First-principles data

Formula & Symmetry & System & Theory & Remark & Result \\
\hline
In$_4$Pt$_{16}$CeLa$_3$ & P$\bar{4}$3m & - & MACE-MPA-0 (machine-learned potential) & - & energy of formation -0.8 eV/atom \\
Hf3TiNi4Ga2Bi2 & C2 & - & DFT (PBEsol) & - & volume 18 Å³/atom \\
La$_2$MgGeO$_6$ & R$\bar{3}$ & Zr$_{La}$ center, sublattice concentration 1/6 & r2SCAN+D3(BJ) & - & substitution energy 3.6 eV \\
Y2Cr2C3 & C2/m & (010) surface, 6.7 Å film & rMS-RPBEl & doubtful: it includes the strain energy of another functional's geometry & surface energy 2.0 J/m2 \\
Al$_3$NiRh$_2$ & P2/m & - & r2SCAN meta-GGA & - & lattice constant b 2.906 Å; density 7.454 g/cm³; mean distance to the nearest neighbour 2.535 Å; mean distance from Ni to its 8 nearest neighbours 2.540 Å \\
Mo$_2$S$_2$SeTe & - & Sb$_{S}$ center (site 1 of 2) in a sheet, sublattice concentration 1/12 & HSE06 hybrid DFT & - & calculated widest gap near the Fermi level 1.472 eV; calculated gap between filled and empty levels 0.000 eV \\
AuLaS$_2$ & Pc & Se$_{S}$ center (next to 2 Au), sublattice concentration 1/16 & r2SCAN meta-GGA & - & substitution energy 0.4 eV \\
Pd$_2$TiHf$_3$ & P4mm & - & MACE-MPA-0 (machine-learned potential) & - & elastic constant C44 69.92 GPa; Poisson's ratio (Hill average) 0.339; longitudinal speed of sound in a polycrystal 4.211 km/s; transverse speed of sound in a polycrystal 2.080 km/s; elastic Debye temperature 262.0 K \\